First-principles data

Formula; Case; Method; Remark; C 1s core-electron binding energy (CEBE) from the adsorbate-free substrate's vacuum level on a scale anchored to one measured line [eV]
a-SiO2 (4.1 OH/nm²); "C atom (in a molecule with no bond to the surface; bonded to 3 H and C; one of 2 alike) of intact adsorbed 3-hexyne, areal coverage of 0.69 per square nanometer"; PBEsol ΔSCF on r2SCAN+rVV10 geometries; "its lab check passed, but had no case like this; one small patch, and a learned potential made the glass; the surface is metastable, as it has a lower form"; 290.23